Calculated properties

Calculations on Ti4CN (space group I-4m2) with DFT-PBEsol yield a density of states within about 0.4 eV of the Fermi level of 0.587 states/eV per atom.
Calculations on HfWN2 (space group P-6m2, no. 187) with revTPSS yield a density of states within about 0.4 eV of the Fermi level of 0.191 states/eV per atom.